LaGa2Si2 (No. 166)
functional: r²SCAN
modulus of rigidity: 37 GPa
Young modulus: 93 GPa

Ta3Ni4Ru2Ga3 (No. 139)
functional: r²SCAN
modulus of rigidity: 60 GPa
Young modulus: 166 GPa

Ti5Ru7Sn3 (P3m1)
functional: r²SCAN
modulus of rigidity: 99 GPa
Young modulus: 256 GPa

β-triuranium octaoxide
functional: r²SCAN+U
modulus of rigidity: 59 GPa
Young modulus: 157 GPa
experiment: U3O8 (Amm2): Young's modulus = 172.2 GPa (293 K)